{"formula": "surface reaction CH3CH2I_ads → C2H5_ads + I_ads on Ru(0001) with 2.9 × 10¹⁴ cm⁻² of preadsorbed CH2CHCH2", "case": "1.02 nm² cell", "xc": "rev-vdW-DF2", "remark": "the program warned about an electronic state", "dTS(C-I), breaking bond [angstrom]": 2.76, "magnitude of the imaginary frequency at the transition state in the rigid-slab approximation [1/cm]": 109, "net QTAIM charge on the adsorbate in the transition state [e]": -0.18, "ZPVE correction to the forward barrier height [eV]": -0.06}